[a mean-field microkinetic model on r²SCAN+rVV10//rev-vdW-DF2 (worse than guessing on published processes)] thermal ALD of IrSi on Si-terminated IrSi(011) (axes b < a < c) from Ir(EtCp)(cod), then SiH3N(CH3)2, doses: 10 Pa for 2 s then 100 Pa for 10 s, with 5 s purges, cod: 1,5-cyclooctadiene (remark: this model missed its lab check; growth from the precursor alone may be false; the model has no sink for the precursor's carbon, so any that stays limits growth; no growth of IrSi, with solid SiC favoured; that may be false, as this functional puts deposition too far uphill): net areal density of Ir atoms added per cycle at 200 °C = 0.00 atoms/nm², net areal density of Si atoms added per cycle at 200 °C = 0.00 atoms/nm²